Computed values

compound & symmetry & system & theory & surface formation energy [J m-2] \\
\hline
CaCuN & P42/mmc & (102) surface & DFT (r2SCAN) & 1.40 \\